DFT results

Q: What does PBE give for ThAs2O7 (space group No. 194)?
A: The computed band gap Eg is 3.92 eV.

Q: What does r2SCAN give for the strontium calcium germanide SrCaGe (space group No. 62)?
A: The shear elastic modulus is 24.5 GPa and the Young's modulus E is 60 GPa.

Task: estimate the r2SCAN result for Gd6NiAl2 (space group Immm).
Answer: maximum on-site magnetic moment 7.36 μB, saturation magnetisation μ_0M_s 0.00 T, absolute spin polarisation at the Fermi level 0.0 % and min(E_non-FM) − EFM -21 meV per magnetic atom

Task: estimate the r2SCAN result for Ba5Bi3 intermetallic (space group No. 193) (ISPIN = 1).
Answer: computed band gap Eg 0.00 eV

Task: estimate the r2SCAN result for NbTcO4 (space group C2/m).
Answer: formation energy from the elements -2.23 eV atom⁻¹

Q: What does PBE give for MgVO(PO4) (space group No. 15)?
A: The formation energy from the elements is -2.40 eV atom⁻¹.

Q: What does r2SCAN give for the titanium cadmium carbide Ti3Cd4C2 (space group No. 166) (ISPIN = 1)?
A: The volume per atom is 15.8 A^3/atom.

Task: estimate the r2SCAN result for the lead tin fluoride PbSnF8 (space group No. 12).
Answer: ρ_calc 5.46 g cm⁻³, energy relative to competing phases 26 meV atom⁻¹ and cohesive energy 3.63 eV atom⁻¹

Q: What does r²SCAN+rVV10 give for Cs3Sn2O3Br (space group No. 164)?
A: The ρ_calc is 4.94 g cm⁻³, the energy relative to competing phases is 14 meV atom⁻¹ and the cohesive energy is 3.86 eV atom⁻¹.

Q: What does r2SCAN give for Sc2CoIn intermetallic (space group No. 123)?
A: The ρ_calc is 5.73 g cm⁻³, the energy relative to competing phases is -9 meV atom⁻¹, the cohesive energy is 4.26 eV atom⁻¹ and the total DOS at the Fermi energy is 0.44 per eV per atom.

Task: estimate the r2SCAN result for AlTaO4 (space group P2/c).
Answer: net magnetization 0.00 μB/atom

Q: What does r²SCAN+rVV10 give for Hf2CO2 (space group No. 164)?
A: The formation energy from the elements is -2.61 eV atom⁻¹.

Task: estimate the HSE06 result for TcF4 (space group Fdd2).
Answer: computed band gap Eg 3.92 eV

Task: estimate the r²SCAN+rVV10 result for the sodium ruthenium tungsten oxide NaRuWO6 (space group No. 11).
Answer: maximum on-site magnetic moment 1.33 μB, saturation magnetisation μ_0M_s 0.00 T and min(E_non-FM) − EFM -103 meV per magnetic atom

Task: estimate the PBE result for Li2HgCdO2BrCl (space group No. 51).
Answer: net magnetization 0.00 μB/atom

Task: estimate the r2SCAN result for CsPdF3 (space group Pm-3m).
Answer: volume per atom 17.1 A^3/atom

Q: What does PBEsol+DMFT at 600 K, paramagnetic give for beta-TiCl3 (space group P63/mcm) (double counting: following, kelvin: 600)?
A: The energy gap from paramagnetic DMFT is 0.0 eV, the mass enhancement m*/m from DFT+DMFT is 1.4, the Sommerfeld constant per formula unit calculated within DMFT is 13.2 mJ/(mol K²), the maximum persistent local magnetic moment along one axis in the paramagnetic state (DMFT) is 0.4 μB and the largest instantaneous local magnetic moment along one axis from DMFT is 1.37 μB.

Task: estimate the PBE result for the vanadium cobalt boride V5Co2B12 (space group No. 71).
Answer: formation energy from the elements -0.68 eV atom⁻¹

Task: estimate the r²SCAN+rVV10 result for the rubidium thorium bromide Rb2ThBr6 (space group No. 225).
Answer: volume per atom 36.7 A^3/atom

Task: estimate the PBE result for the cesium gadolinium sulfide Cs5GdS4 (space group No. 23).
Answer: ρ_calc 3.42 g cm⁻³, energy relative to competing phases 58 meV atom⁻¹ and cohesive energy 3.25 eV atom⁻¹

Task: estimate the r2SCAN result for the actinium nickel oxide AcNiO3 (space group No. 221).
Answer: maximum on-site magnetic moment 1.04 μB, saturation magnetisation μ_0M_s 0.20 T, absolute spin polarisation at the Fermi level 100 % and min(E_non-FM) − EFM 9 meV per magnetic atom

Q: What does PBE give for the palladium fluoride PdF2 (space group No. 227)?
A: The ρ_calc is 4.22 g cm⁻³, the energy relative to competing phases is 108 meV atom⁻¹ and the cohesive energy is 3.02 eV atom⁻¹.
In the lab, PdF2 (phase not stated) shows a cohesive energy of 3.46 eV per atom (heats of formation). In the lab, PdF2 (tetragonal, P42/mnm) shows a density of 5.76 g/cm³ (298 K).

Q: What does r²SCAN+D4 give for BF3 (space group No. 167)?
A: The ρ_calc is 2.26 g cm⁻³.
Experiment gives BF3 (phase not stated) a density of 1.87 g/cm³ (143 K, solid, relative density).

Task: estimate the HSE06 result for Cs2GeF6 (space group No. 164).
Answer: net magnetization 0.00 μB/atom